compound, theory, remark, result
amorphous La27Te73 oxide, r2SCAN+rVV10, a learned potential made the glass, Cahill-Pohl minimum thermal conductivity at room temperature 0.54 W/(m K); high-temperature limit of the Cahill-Pohl minimum thermal conductivity 0.56 W/(m K); vL 3.14 km/s; transverse sound velocity 1.72 km/s
a-(TiO2)0.936(Nb2O5)0.064, r2SCAN+rVV10, a learned potential made the glass, mass density (ρ) 4.005 g/cc; E-modulus 106.615 GPa; average cation coordination 5.556; mean bond length 1.935 Å; per-atom formation energy -3.225 eV per atom
a-Si0.92Zr0.08O0.225N1.183, r²SCAN, a learned potential made the glass, static dielectric constant 8.748
a-(Ta2O5)0.82(Al2O3)0.18, r2SCAN+rVV10, a learned potential made the glass, mass density (ρ) 7.01 g/cc